1. p(2×1)-O/W(110) (0.5 ML, threefold hollow), surface W atom (bonded to H, O and 10 W; 1.1 Å below the adsorbate-free surface's top heavy atom) beside the adsorbed product of the step NH3 → NH2* + H* (NH3 dissociates at a bond to H), coverage 0.88 per nm²: PBEsol ΔSCF on r2SCAN+rVV10 geometries (remark: its lab check passed, but had no case like this; the product may have lower forms) W 4f7/2 BE (vs. EF, one-point calibration to experiment) 31.55 eV, W 4f7/2 binding energy shift relative to the substrate peak 0.16 eV